barium bismuth niobium oxide (BaBi2Nb2O9) in I4/mmm
functional: rev-vdW-DF2
50th-percentile optical transition energy: 5.616 eV

Ag1 B1 Ge1 Se4 in I-4
functional: SCAN
50th-percentile optical transition energy: 4.608 eV

Rb2KCu3As2 in R-3m
functional: r2SCAN meta-GGA
50th-percentile optical transition energy: 3.709 eV

F6 Na2 Te1 in P312
functional: HSE06 hybrid DFT
50th-percentile optical transition energy: 9.562 eV

calcium hafnium platinum oxide (Ca4HfPtO8) in P2/m, -4.5% biaxial strain parallel to (010)
functional: DFT (PBEsol)
50th-percentile optical transition energy: 7.503 eV
E_strained − E_unstrained: 47.11 meV per atom
mean in-plane stress σ∥ (positive = tensile): -13.61 GPa

S2 Te1 in P4_12_12
functional: optPBE-vdW
50th-percentile optical transition energy: 2.871 eV

indium sulfide (InS) in Pnnm, shear strain of +2.25% between the [010] and [100] directions
functional: DFT (PBEsol)
50th-percentile optical transition energy: 3.751 eV
E_strained − E_unstrained: 1.192 meV per atom
shear stress: 0.737 GPa

α-TeO2 in P41212, +3% biaxial strain in the (001) plane
functional: WC
50th-percentile optical transition energy: 5.607 eV
E_strained − E_unstrained: 6.437 meV per atom
mean in-plane stress σ∥ (positive = tensile): 2.251 GPa

cubic perovskite PbZrO3
functional: HSE06+BSE
50th-percentile optical transition energy: 5.807 eV

MgZnGa2Al2O8 in Imm2, -1.5% biaxial strain in the (001) plane
functional: r2SCAN+D4
50th-percentile optical transition energy: 12.20 eV
E_strained − E_unstrained: 3.998 meV per atom
mean in-plane stress σ∥ (positive = tensile): -4.119 GPa

copper fluoride (CuF3) in C2/m
functional: HSE06+D3(BJ)
remark: doubtful: the result may have an error that comes from the set-up or the analysis
50th-percentile optical transition energy: 5.820 eV

Hg1 Se1 Sn1 Te1 in P6_3mc
functional: TASK
50th-percentile optical transition energy: 3.787 eV

TlPS3 in Immm
functional: r2SCAN meta-GGA
50th-percentile optical transition energy: 5.852 eV

TlNbF8 in Amm2
functional: SCAN
50th-percentile optical transition energy: 8.351 eV

RaPtCl6 in R-3m
functional: DFT-LDA
50th-percentile optical transition energy: 6.018 eV

CuNbO3 in P21/c, +1.6% biaxial strain in the (100) plane
functional: r2SCAN meta-GGA
remark: doubtful: two programs disagree under PBEsol
50th-percentile optical transition energy: 3.224 eV

lutetium niobium vanadium oxide (Lu2NbVO8) in C2, under an applied pressure of 4.5 GPa
functional: DFT (PBEsol)
50th-percentile optical transition energy: 7.014 eV

pyrochlore Bi2Sn2O7
functional: r2SCAN meta-GGA
50th-percentile optical transition energy: 6.561 eV

rubidium potassium niobium oxide (Rb2KNb3O9) in P3m1, under an applied pressure of 12 GPa
functional: OFR2
50th-percentile optical transition energy: 5.540 eV

Mg3CdS4 in P-43m
functional: TASK
50th-percentile optical transition energy: 8.980 eV

hexagonal WSi2 in P6_222, under uniaxial strain of -1% in the [0001] direction
functional: r2SCAN meta-GGA
50th-percentile optical transition energy: 3.229 eV
E_strained − E_unstrained: 1.541 meV per atom
longitudinal stress in uniaxial tension (+) or compression (−): -3.738 GPa

zirconium palladium indium phosphide (Zr2Pd2InP) in I-42d
functional: rMGGAC
50th-percentile optical transition energy: 2.458 eV

pyrochlore Lu2Pt2O7
functional: DFT (PBEsol)
50th-percentile optical transition energy: 5.408 eV

Ca1 O8 P2 Pb1 in C2/c, constrained to the CaGeP2O8 lattice
functional: DFT (PBEsol)
50th-percentile optical transition energy: 9.745 eV

sodium lithium ruthenium sulfide (NaLiRu2S6) in C2
functional: r2SCAN meta-GGA
50th-percentile optical transition energy: 2.709 eV

Mg4SSe2Te in Aem2
functional: r2SCAN meta-GGA
50th-percentile optical transition energy: 6.536 eV
total energy with respect to the I-42m-ordered phase: 5.850 meV per atom

lead zirconium tin oxide (Pb2ZrSnO6) in P4/mmm
functional: r2SCAN meta-GGA
50th-percentile optical transition energy: 6.467 eV

Ge in P4_32_12, -1.5% biaxial strain parallel to (100)
functional: DFT-LDA
50th-percentile optical transition energy: 2.057 eV
E_strained − E_unstrained: 4.417 meV per atom
mean in-plane stress σ∥ (positive = tensile): -2.355 GPa

F1 H5 Na2 Sn1 in I4mm
functional: r2SCAN meta-GGA
50th-percentile optical transition energy: 7.436 eV

C1 N6 O1 in Pnma, under an applied pressure of 3 GPa
functional: rev-vdW-DF2
50th-percentile optical transition energy: 6.060 eV

Hf1 S3 Se5 Sn3 in P3m1
functional: HSE06+BSE
50th-percentile optical transition energy: 4.360 eV

Hf1 La1 O6 Sb1 in P312, -1% biaxial strain parallel to (11-20)
functional: DFT (PBEsol)
50th-percentile optical transition energy: 8.511 eV
E_strained − E_unstrained: 1.866 meV per atom
mean in-plane stress σ∥ (positive = tensile): -1.919 GPa